Simulation summary

compound & space group & theory & remark & energy relative to the composition-weighted average of CuGaBr$_{4}$ and CuGaI$_{4}$ in their C2/m forms [meV/atom] \\
\hline
CuGaIBr$_{3}$ & Cm & PBE+D3(BJ) & doubtful: the cell and its end members may not have kept one structure & 11.44 \\